Simulation summary

Task: estimate the harmonic transition-state theory on r2SCAN+rVV10//rev-vdW-DF2 result for the elementary step RhH(CO)4* + O* → RhH(CO)3* + CO2* on Rh(111) (remark: the same calculation in rev-vdW-DF2 missed its lab check on barriers; a bond is so stretched that an adsorbate may be little more than its pieces; the barrier may be far too high, as the path may not begin at the reactant's lowest pose; only an estimate, as no saddle converged; the slab's lower magnetic state isn't used).
Answer: log10 of the forward rate constant in s⁻¹ (200 °C, per site at unit coverages) -3.3, log10 of the forward rate constant in s⁻¹ (300 °C, per site at unit coverages) -0.4 and log10 of the forward rate constant in s⁻¹ (400 °C, per site at unit coverages) 1.6

Q: What does harmonic transition-state theory on RPBE//rev-vdW-DF2 give for the reaction Nb(CH3)2* → Nb(CH3)* + CH3* on Si-terminated NbSi2(10-12) (remark: a bond is so stretched that an adsorbate may be little more than its pieces)?
A: The log10 of the forward rate constant in s⁻¹ (200 °C) is 13.0, the log10 of the forward rate constant in s⁻¹ (300 °C) is 13.1 and the log10 of the forward rate constant in s⁻¹ (400 °C) is 13.1.

Q: What does harmonic transition-state theory on rev-vdW-DF2 give for the SiFCH3* fragmentation step giving CH3* + SiF* on an W(110) slab (remark: this method missed its lab check on barriers)?
A: The log10 of the forward rate constant in s⁻¹ (200 °C) is 9.2, the log10 of the forward rate constant in s⁻¹ (300 °C) is 9.8, the log10 of the forward rate constant in s⁻¹ (400 °C) is 10.2 and the log10 of the backward rate constant in s⁻¹ (300 °C, per site at unit coverages) is 2.9.

Q: What does harmonic transition-state theory on RPBE//rev-vdW-DF2 give for the dissociation of adsorbed Al(CH3CH(CH2)CH3)2(Cp) into adsorbed Al(CH3CH(CH2)CH3)2 and adsorbed Cp on Al/Co-terminated CoAl(110) (remark: the barrier may be too low, as DFT didn't follow the whole path)?
A: The log10 of the forward rate constant in s⁻¹ (200 °C) is 12.6, the log10 of the forward rate constant in s⁻¹ (300 °C) is 12.8, the log10 of the forward rate constant in s⁻¹ (400 °C) is 13.0, the log10 of the backward rate constant in s⁻¹ (300 °C, per site at unit coverages) is 10.9 and the log10 of the reaction probability per collision from the gas (300 °C) is -4.3.

Task: estimate the harmonic transition-state theory on RPBE//rev-vdW-DF2 result for SiI2(CH3)2* → SiI(CH3)2* + I* on Mo(110) (remark: it probably has a faster way to split; further bonds break past the saddle).
Answer: log10 of the forward rate constant in s⁻¹ (200 °C) 12.0, log10 of the forward rate constant in s⁻¹ (300 °C) 12.1, log10 of the forward rate constant in s⁻¹ (400 °C) 12.2, log10 of the backward rate constant in s⁻¹ (300 °C, per site at unit coverages) 9.8 and log10 of the reaction probability per collision from the gas (300 °C) -3.0

Q: What does harmonic transition-state theory on RPBE//rev-vdW-DF2 give for the reaction Ru(chd)(CO)3* → Ru(cyclo[CH2CHCHCHCHCH])(CO)3* + H* on Ru(0001) precovered with 7.5 O per nm² (1.59 nm² cell, chd: 1,3-cyclohexadiene) (remark: may be too fast, as any rise to the separated fragments isn't counted)?
A: The log10 of the forward rate constant in s⁻¹ (200 °C) is -1.5, the log10 of the forward rate constant in s⁻¹ (300 °C) is 1.3, the log10 of the forward rate constant in s⁻¹ (400 °C) is 3.3 and the log10 of the reaction probability per collision from the gas (300 °C, if the layer doesn't block it) is -19.5.

Q: What does harmonic transition-state theory on RPBE//rev-vdW-DF2 give for CHNH2(ads) → CHNH(ads) + H(ads) on IrAl(110) with mixed Al/Ir termination?
A: The log10 of the forward rate constant in s⁻¹ (200 °C) is 3.2, the log10 of the forward rate constant in s⁻¹ (300 °C) is 4.8, the log10 of the forward rate constant in s⁻¹ (400 °C) is 5.9 and the log10 of the backward rate constant in s⁻¹ (300 °C, per site at unit coverages) is 4.0.

Task: estimate the harmonic transition-state theory on RPBE//rev-vdW-DF2 result for cyclo[CH(CH2CH3)CH2CH2CH2CH2]* → cyclo[C(CH2CH3)CH2CH2CH2CH2]* + H* on the Al-terminated (100) surface of RuAl (remark: the reactant is unbound in this method, so this means little).
Answer: log10 of the forward rate constant in s⁻¹ (200 °C) -7.2, log10 of the forward rate constant in s⁻¹ (300 °C) -3.8 and log10 of the forward rate constant in s⁻¹ (400 °C) -1.5

Q: What does harmonic transition-state theory on optB88-vdW//rev-vdW-DF2 give for the elementary step CH2C* + * → CHC* + H* on Al3Ti(110) with Al termination (remark: the same calculation in rev-vdW-DF2 missed its lab check on barriers)?
A: The log10 of the forward rate constant in s⁻¹ (200 °C) is 1.6, the log10 of the forward rate constant in s⁻¹ (300 °C) is 3.6, the log10 of the forward rate constant in s⁻¹ (400 °C) is 5.0 and the log10 of the backward rate constant in s⁻¹ (300 °C, per site at unit coverages) is 7.2.

Q: What does harmonic transition-state theory on rev-vdW-DF2 give for SiH3CH3* decomposition to CH3* + SiH3* on an Ni-terminated δ-Ni2Si(100) slab with axes labelled so that b < a < c (remark: this method missed its lab check on barriers; it probably has a faster way to split; an earlier saddle may be higher)?
A: The log10 of the forward rate constant in s⁻¹ (200 °C) is 3.2, the log10 of the forward rate constant in s⁻¹ (300 °C) is 4.8, the log10 of the forward rate constant in s⁻¹ (400 °C) is 6.0, the log10 of the backward rate constant in s⁻¹ (300 °C, per site at unit coverages) is 5.3 and the log10 of the reaction probability per collision from the gas (300 °C) is 0.0.

Q: What does harmonic transition-state theory on rev-vdW-DF2 give for cyclo[CH(SiH3)CHCHCHCH]* → C5H5* + SiH3* on the Si-terminated (011) surface of MnP-type RhSi (b < a < c) (remark: this method missed its lab check on barriers; a pose with a barely broken bond is lower; it probably has a faster way to split; only an estimate, as no saddle converged)?
A: The log10 of the forward rate constant in s⁻¹ (200 °C) is 9.3, the log10 of the forward rate constant in s⁻¹ (300 °C) is 10.0 and the log10 of the forward rate constant in s⁻¹ (400 °C) is 10.6.

Task: estimate the harmonic transition-state theory on RPBE//rev-vdW-DF2 result for the elementary step CCHC* + * → CHC* + C* on Co(0001) (remark: the barrier may be too low, as DFT didn't follow the whole path).
Answer: log10 of the forward rate constant in s⁻¹ (200 °C) 1.0, log10 of the forward rate constant in s⁻¹ (300 °C) 3.2, log10 of the forward rate constant in s⁻¹ (400 °C) 4.7 and log10 of the backward rate constant in s⁻¹ (300 °C, per site at unit coverages) 4.8

Task: estimate the harmonic transition-state theory on r2SCAN+rVV10//rev-vdW-DF2 result for the reaction C2H2* → 2 CH* on Ir(111) precovered with 15.5 Zn per nm² (1.03 nm² cell) (remark: the same calculation in rev-vdW-DF2 missed its lab check on clean surfaces' barriers; the saddle has no imaginary mode on a rigid slab).
Answer: log10 of the forward rate constant in s⁻¹ (200 °C) -10.4, log10 of the forward rate constant in s⁻¹ (300 °C) -6.4, log10 of the forward rate constant in s⁻¹ (400 °C) -3.5, log10 of the backward rate constant in s⁻¹ (300 °C, per site at unit coverages) 10.1 and log10 of the reaction probability per collision from the gas (300 °C) -13.9

Task: estimate the harmonic transition-state theory on RPBE//rev-vdW-DF2 result for the elementary step SiI2OCH3* + * → SiIOCH3* + I* on TaSi2(10-12) with Si termination.
Answer: log10 of the forward rate constant in s⁻¹ (200 °C) 8.7, log10 of the forward rate constant in s⁻¹ (300 °C) 9.3 and log10 of the forward rate constant in s⁻¹ (400 °C) 9.7

Task: estimate the harmonic transition-state theory on r2SCAN+rVV10//rev-vdW-DF2 result for the Cu(111)-mediated cleavage BHN(C(CH3)(NCH(CH3)2))(CH(CH3)2)_ads → iPr-amd_ads + BH_ads (iPr-amd: N,N'-diisopropylacetamidinate) (remark: the same calculation in rev-vdW-DF2 missed its lab check on barriers).
Answer: log10 of the forward rate constant in s⁻¹ (200 °C) -0.7, log10 of the forward rate constant in s⁻¹ (300 °C) 1.6, log10 of the forward rate constant in s⁻¹ (400 °C) 3.3 and log10 of the backward rate constant in s⁻¹ (300 °C, per site at unit coverages) 8.6

Q: What does harmonic transition-state theory on optB88-vdW//rev-vdW-DF2 give for the reaction Mo((CH3)3CNH)(NH3)* → Mo((CH3)3CNH2)(NH2)* on Mo/N-terminated β-Mo2N(001) (remark: the same calculation in rev-vdW-DF2 missed its lab check on barriers; the program warned about an electronic state; further bonds break past the saddle)?
A: The log10 of the forward rate constant in s⁻¹ (200 °C) is 1.4, the log10 of the forward rate constant in s⁻¹ (300 °C) is 3.4, the log10 of the forward rate constant in s⁻¹ (400 °C) is 4.7 and the log10 of the backward rate constant in s⁻¹ (300 °C) is 2.9.

Task: estimate the harmonic transition-state theory on rev-vdW-DF2 result for the C2H5* fragmentation step giving CH3* + CH2* on an Pt(111) slab (remark: this method missed its lab check on barriers).
Answer: log10 of the forward rate constant in s⁻¹ (200 °C) -3.6, log10 of the forward rate constant in s⁻¹ (300 °C) -0.7, log10 of the forward rate constant in s⁻¹ (400 °C) 1.4 and log10 of the backward rate constant in s⁻¹ (300 °C, per site at unit coverages) 0.5

Task: estimate the harmonic transition-state theory on rev-vdW-DF2 result for the surface reaction SiH2N(C(CH3)(NCH(CH3)2))(CH(CH3)2)(ads) → iPr-amd(ads) + SiH2(ads) on CoSi2(111) with Si termination (iPr-amd: N,N'-diisopropylacetamidinate) (remark: this method missed its lab check on barriers).
Answer: log10 of the forward rate constant in s⁻¹ (200 °C) 5.2, log10 of the forward rate constant in s⁻¹ (300 °C) 6.5, log10 of the forward rate constant in s⁻¹ (400 °C) 7.5 and log10 of the backward rate constant in s⁻¹ (300 °C, per site at unit coverages) 6.8

Task: estimate the harmonic transition-state theory on optB88-vdW//rev-vdW-DF2 result for the reaction Al(N(CH3)2)2(EtCp)* → Al(N(CH3)2)2* + (EtCp)* on Al/Ni-terminated NiAl(110) (remark: the same calculation in rev-vdW-DF2 missed its lab check on barriers; an earlier saddle may be higher).
Answer: log10 of the forward rate constant in s⁻¹ (200 °C) 5.9, log10 of the forward rate constant in s⁻¹ (300 °C) 7.3, log10 of the forward rate constant in s⁻¹ (400 °C) 8.4, log10 of the backward rate constant in s⁻¹ (300 °C, per site at unit coverages) 8.4 and log10 of the reaction probability per collision from the gas (300 °C) 0.0

Q: What does harmonic transition-state theory on RPBE//rev-vdW-DF2 give for splitting of chemisorbed CH2CHCHC into adsorbed CHCHCHC and a hydrogen adatom on Al-terminated θ-CuAl2(001)?
A: The log10 of the forward rate constant in s⁻¹ (200 °C) is -0.1, the log10 of the forward rate constant in s⁻¹ (300 °C) is 2.2, the log10 of the forward rate constant in s⁻¹ (400 °C) is 3.9 and the log10 of the backward rate constant in s⁻¹ (300 °C, per site at unit coverages) is 8.4.

Task: estimate the harmonic transition-state theory on r2SCAN+rVV10//rev-vdW-DF2 result for CH3C(CH)OH(ads) → CH3C(CH)O(ads) + H(ads) on NiSi(111) with mixed Ni/Si termination (remark: the same calculation in rev-vdW-DF2 missed its lab check on barriers).
Answer: log10 of the forward rate constant in s⁻¹ (200 °C) 7.6, log10 of the forward rate constant in s⁻¹ (300 °C) 8.5, log10 of the forward rate constant in s⁻¹ (400 °C) 9.1 and log10 of the backward rate constant in s⁻¹ (300 °C, per site at unit coverages) -4.6

Q: What does harmonic transition-state theory on optB88-vdW//rev-vdW-DF2 give for the Langmuir–Hinshelwood reaction between HfI2* and H* giving HfI* and HI* on Si-terminated HfSi(210) (axis convention b < c < a) (remark: the same calculation in rev-vdW-DF2 missed its lab check on barriers; the saddle is only one stage's, and another may be higher; DFT didn't follow the whole path)?
A: The log10 of the forward rate constant in s⁻¹ (200 °C, per site at unit coverages) is -15.9, the log10 of the forward rate constant in s⁻¹ (300 °C, per site at unit coverages) is -10.8, the log10 of the forward rate constant in s⁻¹ (400 °C, per site at unit coverages) is -7.3 and the log10 of the backward rate constant in s⁻¹ (300 °C, per site at unit coverages) is 9.0.

Q: What does harmonic transition-state theory on RPBE//rev-vdW-DF2 give for the reaction Hf(N(CH3)2)(NH3)* → Hf(N(CH3)2)* + NH3* on Hf/N-terminated HfN(100) (remark: the program warned about an electronic state)?
A: The log10 of the forward rate constant in s⁻¹ (200 °C) is 1.3, the log10 of the forward rate constant in s⁻¹ (300 °C) is 3.2, the log10 of the forward rate constant in s⁻¹ (400 °C) is 4.5 and the log10 of the backward rate constant in s⁻¹ (300 °C, per site at unit coverages) is 5.7.

Q: What does harmonic transition-state theory on optB88-vdW//rev-vdW-DF2 give for the reaction Ti(CH3NCH2)* → Ti* + CH3NCH2* on Al-terminated γ-TiAl(110) (remark: the same calculation in rev-vdW-DF2 missed its lab check on barriers; the surface itself rearranges; a much lower path may exist)?
A: The log10 of the forward rate constant in s⁻¹ (200 °C) is -5.0, the log10 of the forward rate constant in s⁻¹ (300 °C) is -1.9, the log10 of the forward rate constant in s⁻¹ (400 °C) is 0.3 and the log10 of the backward rate constant in s⁻¹ (300 °C, per site at unit coverages) is 7.7.